{"compound": "Cu(111) (clean surface)", "system": "reaction OctSH → SH* + C8H17* (OctSH = 1-octanethiol), 1.48 nm² cell, gas at 10 Pa", "method": "transition-state theory on r²SCAN+rVV10", "remark": "this method missed its lab check on sticking probabilities; with estimated vibrations", "log10 of the attempt frequency for reaction from the adsorbed state in s⁻¹ at 250 °C": 13.4, "log10 of the rate constant from the adsorbed state in s⁻¹ at 250 °C": 4.4}
{"compound": "Ru(0001) (clean surface)", "system": "reaction [C5H6O2]H* + HfCl4 → [C5H6O2]HfCl3* + HCl at a full inhibitor layer of acetylacetone (enol) (bound by Hacac → C5H7O2* + ½ H2; 2.5 per nm²), 1.57 nm² cell, gas at 10 Pa", "method": "transition-state theory on r²SCAN+rVV10", "remark": "not checked against measurements; with estimated vibrations", "log10 of the attempt frequency for reaction from the adsorbed state in s⁻¹ at 250 °C": 13.1, "log10 of the rate constant from the adsorbed state in s⁻¹ at 250 °C": -0.8}